DFT results

r2SCAN+rVV10 predicts that C₁₀H₁₃ClO₂ (P2₁, #4) has a ⟨q_Bader⟩(C) of 0.20 e, a ⟨q_Bader⟩(H) of 0.04 e, a ⟨q_Bader⟩(O) of -1.16 e and a ⟨q_Bader⟩(Cl) of -0.25 e.
r2SCAN gives Y₃Ag₂Zn₇ (R-3m, #166) an Ag-site V_zz of -3.73 ×10²¹ V/m² and an asymmetry parameter of the electric field gradient at Ag of 0.00.